Calculated properties

Ta [Im3̄m, cubic], randomly placed interstitial H atoms, c = 12.0/100 per lattice site
functional: GGA-PBEsol
electronic density of states at the Fermi energy, N(E_F): 1.0 states/(eV atom)

RuAl [Pm-3m], free-standing 0.78 nm thick (111) film, 9 atomic layers, both faces Al-terminated, with 6.5 F atoms/nm² adsorbed in an ordered layer on the top face
functional: PBEsol on rescaled r2SCAN geometries
DOS(E_F) normalised by the number of atoms in the conductor: 0.624 states/(eV atom)